MgPSe3, Te substituting for Se in a sheet, 1 in 24 | r2SCAN meta-GGA | CBM depth below vacuum 3.79 eV
monoclinic ClCs2HO in No. 11 | HSE06 hybrid DFT | heat of formation -1.62 eV atom⁻¹
Hf4Mn2Fe3Co3 in P-1 | MACE-MPA-0 (machine-learned potential) | bulk modulus B 162 GPa
GaAl5N5P in Cm, neutral N vacancy (site 4 of 5), 36-atom cell, from the pure elements | r2SCAN meta-GGA | formation energy E_f 6.05 eV
hexagonal Br3FrMn(10-10) slab in No. 194, thickness t = 6.6 Å | HSE06 hybrid DFT (remark: not the ground state) | computed electronic band gap 4.10 eV
orthorhombic Sb4SeTe5 in No. 44 | AM05 | computed electronic band gap 0.00 eV
orthorhombic CoGeZr(010) slab in No. 62, thickness t = 9.7 Å | HSE06 hybrid DFT | density of electronic states g(E) within roughly 0.2 eV on either side of the Fermi level 0.436 states/eV per atom
tetragonal Al4Ni2PtRu in No. 123, Ag_Pt, 1/4 substitution | r2SCAN meta-GGA | ΔE_sub 2.56 eV
tetragonal Ru2SiW(110) slab in No. 123, thickness t = 8.1 Å | r²SCAN+SOC | surface energy σ 2.68 J m-2
TiAlN2 in R-3m, (11-20) surface, 5.8 Å film | MEAM (force field) | surface energy σ 2.58 J m-2
orthorhombic MgSeTe3Zn3 in No. 25, Zn_Mg[0], 32 atoms per supercell, pure elements as reference | DFT (PBEsol) | formation energy E_f 0.99 eV
tetragonal Pb2Pu in No. 141, Pb_i[0], supercell of 24 atoms | DFT (PBEsol) | density of electronic states g(E) within roughly 0.4 eV on either side of the Fermi level 2.423 states/eV per atom | spin polarisation near the Fermi level 75.95 % | net magnetic moment of the simulation cell (spin only) 44.57 μB | maximum atom-resolved spin moment 5.194 μB